Simulation summary

Within r²SCAN+U+rVV10, WF<sub>5</sub> [C2/c, no. 15] is found to have a stiffness coefficient c<sub>11</sub> of 46.7 GPa, a stiffness coefficient c<sub>12</sub> of 10.3 GPa, a stiffness coefficient c<sub>13</sub> of 20.7 GPa, a stiffness coefficient c<sub>22</sub> of 35.7 GPa, a stiffness coefficient c<sub>23</sub> of 9.1 GPa and a stiffness coefficient c<sub>33</sub> of 99.8 GPa. Within r²SCAN shifted to the HSE06 gap, Ca<sub>2</sub>MgV<sub>2</sub>O<sub>8</sub>·2H<sub>2</sub>O [P-1, no. 2] is found to have a direct absorption edge (α = 1 μm⁻¹) of 5.51 eV, a calculated absorption onset relative to the band gap of 0.16 eV, a direct absorption edge (α = 10 μm⁻¹) of 5.58 eV, a direct-transition absorption coefficient α(589 nm) of 0.00 per μm and a photovoltaic efficiency limit of a 0.5 μm film from direct optical transitions of 0.0 %. Within DFT-r2SCAN, La<sub>2</sub>Pd<sub>4</sub>AuSi<sub>3</sub> [P-4m2, no. 115] is found to have a calculated fundamental gap including spin–orbit effects of 0.00 eV. Within r²SCAN+rVV10, K<sub>3</sub>La<sub>2</sub>CeS<sub>6</sub> [C2/m, no. 12] is found to have a Ce 4f orbital occupancy per atom of 1.2, a band center ε_4f − E<sub>VBM</sub> of occupied Ce states of -0.26 eV, a S 3p orbital occupancy per atom of 4.8 and a band center ε_3p − E<sub>VBM</sub> of occupied S states of -2.97 eV. La<sub>4</sub>Bi<sub>2</sub>AsTe [P2/m, no. 10] was studied in r²SCAN+rVV10, where its E<sub>f</sub> equals -1.6 eV atom⁻¹. Within DFT-r2SCAN, LaGaSi [P3m1, no. 156] is found to have a ⟨q<sub>Bader</sub>⟩(La) of 1.39 e, a ⟨q<sub>Bader</sub>⟩(Ga) of -0.50 e and a ⟨q<sub>Bader</sub>⟩(Si) of -0.88 e. Within DFT-r2SCAN, CaCu<sub>6</sub>Zn<sub>6</sub> [Immm, no. 71] is found to have an interband ε<sub>2</sub> at 3 eV of 6.1 and an interband ε<sub>2</sub> at 5 eV of 5.4. TiMn<sub>2</sub>Co<sub>5</sub> [I4/mmm, no. 139] was studied in r²SCAN + spin-orbit coupling, where its magnetic anisotropy energy density equals -0.75 MJ/m³, its magnetic anisotropy energy (MAE) equals -0.064 meV per magnetic atom and its magnetic polarization J (spin only) equals 1.68 T. ScAgGe [Pnma, no. 62] was studied in DFT-r2SCAN, where its solar absorptance of an opaque sample equals 47 %, its visible transmittance T<sub>vis</sub> at a film thickness of 10 nm equals 20 %, its hyperbolic bandwidth equals 0.00 eV and its average interband contribution to Im(ε) in the 800–2500 nm range equals 21. Within r²SCAN+rVV10, SbAs [C2/m, no. 12] is found to have a Sb-site V<sub>zz</sub> of -17.4 ×10²¹ V/m², an asymmetry parameter η of the Sb EFG tensor of 0.19, a Sb quadrupolar coupling magnitude of 228 MHz, a highest zero-field quadrupole resonance frequency of the Sb nuclei of 67.9 MHz, an As-site V<sub>zz</sub> of -9.03 ×10²¹ V/m² and an asymmetry parameter η of the As EFG tensor of 0.51. CaMnC [P4/nmm, no. 129] was studied in r²SCAN+rVV10, where its CIE L* equals 71, its CIELAB a* equals 3, its CIELAB b* equals 17 and its chroma in the CIE L*a*b* colour space equals 17. Within r²SCAN+U, CsFe<sub>2</sub>F<sub>6</sub> [Pnma, no. 62] is found to have a pressure coefficient of the band gap dE_g/dP of -8.1 meV/GPa, a calculated bandgap volume deformation potential α<sub>V</sub> of 0.32 eV, a calculated logarithmic volume derivative of the minimum direct bandgap of 0.32 eV, a volume dependence of the magnetic moment, ∂ln m/∂ln V of 0.01 and an incompressibility K of 39.3 GPa. Sc<sub>3</sub>Ag<sub>4</sub>Ge<sub>4</sub> [Immm, no. 71] was studied in DFT-r2SCAN, where its CIE L* equals 77, its CIELAB a* equals 1, its CIELAB b* equals 0.00 and its chroma in the CIE L*a*b* colour space equals 1. Within DFT-r2SCAN, Mn<sub>2</sub>FeGe [P4/mmm, no. 123] is found to have a Mn-site V<sub>zz</sub> of -5.18 ×10²¹ V/m², an asymmetry parameter η of the Mn EFG tensor of 0.17, a Mn quadrupolar coupling magnitude of 41.3 MHz, a highest zero-field quadrupole resonance frequency of the Mn nuclei of 12.3 MHz, a Fe-site V<sub>zz</sub> of -4.75 ×10²¹ V/m² and an asymmetry parameter η of the Fe EFG tensor of 0.35. WNi<sub>12</sub>Zn<sub>3</sub> [P4/mmm, no. 123] was studied in DFT-r2SCAN, where its W 5d orbital occupancy per atom equals 5.1, its DOS-weighted average of E − E<sub>F</sub> over occupied W 5d states equals -4.01 eV, its Ni 3d orbital occupancy per atom equals 8.9, its DOS-weighted average of E − E<sub>F</sub> over occupied Ni 3d states equals -2.03 eV, its Zn 3d orbital occupancy per atom equals 10 and its DOS-weighted average of E − E<sub>F</sub> over occupied Zn 3d states equals -7.27 eV. Hf4FeCu [P4/mmm] was studied in DFT-r2SCAN, where its largest sphere-integrated spin magnetic moment equals 1.37 Bohr magnetons.